{"formula": "Mg3Al2N4", "sg": "C2/c, monoclinic", "case": "(010) plane strained biaxially by -0.75%", "xc": "PBE+D3(BJ)", "computed band gap [eV]": 2.88}